Simulation summary

crystal; space group; case; functional; remark; result
α-quartz silicon dioxide; -; substitutional boron on the silicon site adjacent to substitutional boron on the silicon site (B(Si)–B(Si)), charge -1, spin 1/2, about C1 symmetry, nucleus: Si with 4 O at 1.59 to 1.63 Å, 3.42 Å from the atom with the most spin; PBEsol on HSE06 geometries; -; N↑ − N↓ in the atom's Voronoi cell 0.001 electrons
monoclinic hafnia; P21/c, monoclinic; substitutional zirconium on the hafnium site (Zr(Hf)), charge -1, spin 1/2, about C1 symmetry, nucleus: Zr with 7 O at 2.11 to 2.30 Å, part of the defect and with the most spin; r2SCAN on HSE06 geometries; -; N↑ − N↓ in the atom's Voronoi cell 0.384 electrons
beta-Si3N4; P63/m; Ga on Si's site, charge 0, spin 1/2, about Cs symmetry, nucleus: Si with 4 N at 1.73 to 1.74 Å, 3.35 Å from the atom with the most spin, mean of 4 alike; DD-PBE0 on HSE06 geometries; -; N↑ − N↓ in the atom's Voronoi cell 0.000 electrons
diamond cubic silicon; -; chromium in an interstitial position adjacent to a substitutional germanium atom (Cr(i)–Ge(Si)), charge +1, spin 5/2, about C2v symmetry, nucleus: Si with 4 Si at 2.35 to 2.36 Å, 4.53 Å from the atom with the most spin, mean of 4 alike; r2SCAN on HSE06 geometries; -; N↑ − N↓ in the atom's Voronoi cell 0.008 electrons
InGaZnO4; P2/m; Si on Ga's site next to a vacancy of Zn, Ga and Zn ordered in rows, charge 0, spin 1/2, about C1 symmetry, nucleus: Si with 4 O at 1.62 to 1.68 Å, part of the defect, 5.26 Å from the atom with the most spin; DD-PBE0 on HSE06 geometries; this charge is never the stable one; N↑ − N↓ in the atom's Voronoi cell 0.000 electrons
wurtzite aluminum nitride; -; substitutional arsenic on the nitrogen site (As(N)), charge +3, spin 1/2, about C1 symmetry, nucleus: Al with 4 N at 1.86 to 1.91 Å, 4.97 Å from the atom with the most spin; r2SCAN on HSE06 geometries; -; N↑ − N↓ in the atom's Voronoi cell 0.008 electrons
sapphire (aluminum oxide); -; copper in an interstitial position (Cu(i)), charge +3, spin 1, about S6 symmetry, nucleus: Cu with 6 O at 1.92 Å, part of the defect and with the most spin; r2SCAN on HSE06 geometries; -; N↑ − N↓ in the atom's Voronoi cell 0.945 electrons
3C-silicon carbide; -; hydrogen in an interstitial position adjacent to a carbon vacancy defect (H(i)–Vac(C)), 3C polytype, charge 0, spin 1/2, about C2v symmetry, nucleus: Si with 1 H at 1.63 Å and 3 C at 1.87 to 1.89 Å, with the most spin, mean of 2 alike; r2SCAN on HSE06 geometries; -; N↑ − N↓ in the atom's Voronoi cell 0.203 electrons
hafnon (hafnium orthosilicate); -; substitutional nitrogen on the oxygen site (N(O)), charge 0, spin 1/2, about Cs symmetry, nucleus: Si with 3 O at 1.62 Å and 1 N at 1.71 Å, 1.71 Å from the atom with the most spin; PBEsol on HSE06 geometries; -; N↑ − N↓ in the atom's Voronoi cell 0.013 electrons
cubic Y2O3; Ia-3; vacancy of O, charge +1, spin 1/2, about C1 symmetry, nucleus: Y with 5 O at 2.17 to 2.27 Å, 4.23 Å from the atom with the most spin; r2SCAN on HSE06 geometries; -; N↑ − N↓ in the atom's Voronoi cell 0.172 electrons
zinc-blende GaAs; F-43m; vacancy of Ga, charge -1, spin 1, about C3v symmetry, nucleus: As with 3 Ga at 2.44 to 2.46 Å, with the most spin, mean of 3 alike; HSE06; probably depends on the cell's size; "N↑ − N↓ in the atom's Voronoi cell 0.372 electrons; site-projected net spin of s character (PAW sphere) 0.021 electrons; net p-electron spin within the atom's projector augmented-wave sphere 0.188 electrons"
hexagonal lanthana; -; oxygen vacancy defect (Vac(O)), charge -1, spin 1/2, on the O site with 6 La at a mean 2.73 Å, about C3v symmetry, nucleus: La with 7 O at 2.31 to 2.76 Å, 3.86 Å from the atom with the most spin, mean of 3 alike; DD-PBE0 on HSE06 geometries; "this charge is never the stable one; the defect's images may have set the spin's place"; N↑ − N↓ in the atom's Voronoi cell 0.005 electrons
tetragonal rutile stannic oxide; -; substitutional magnesium on the tin site (Mg(Sn)), charge 0, spin 1, about C2v symmetry, nucleus: Sn with 6 O at 2.01 to 2.15 Å, 2.15 Å from the atom with the most spin, mean of 2 alike; PBEsol on HSE06 geometries; not a gapped ground state in this method; N↑ − N↓ in the atom's Voronoi cell -0.006 electrons
monoclinic HZO (HfZrO4); Pc, monoclinic; substitutional aluminum on the hafnium site (Al(Hf)), polar orthorhombic phase, Hf and Zr in alternate (001) planes, charge 0, spin 1/2, about C1 symmetry, nucleus: Hf with 7 O at 2.04 to 2.27 Å, 3.73 Å from the atom with the most spin; HSE06; a lower, rearranged state exists; "N↑ − N↓ in the atom's Voronoi cell -0.001 electrons; d-projected spin magnetization within the atom's PAW sphere -0.001 electrons"
zinc-blende SiGe; F-43m, cubic; substitutional nitrogen on the silicon site (N(Si)), an ordered alloy, charge 0, spin 1/2, about Td symmetry, nucleus: Si with 4 Ge at 2.39 to 2.44 Å, 2.44 Å from the atom with the most spin, mean of 12 alike; PBEsol on HSE06 geometries; -; N↑ − N↓ in the atom's Voronoi cell 0.016 electrons
monoclinic ZrO2; P21/c; interstitial H next to interstitial H, charge +1, spin 1/2, about C1 symmetry, nucleus: Zr with 7 O at 2.13 to 2.25 Å and 1 H at 2.39 Å, with the most spin; DD-PBE0 on HSE06 geometries; this charge is never the stable one; N↑ − N↓ in the atom's Voronoi cell 0.342 electrons
α-germanium; -; germanium vacancy adjacent to a germanium vacancy (Vac(Ge)–Vac(Ge)), at the measured lattice, charge -1, spin 1/2, about Cs symmetry, nucleus: Ge with 3 Ge at 2.48 to 2.50 Å, with the most spin, mean of 2 alike; r2SCAN on HSE06 geometries; "this charge is never the stable one; may be spin-contaminated"; N↑ − N↓ in the atom's Voronoi cell 0.156 electrons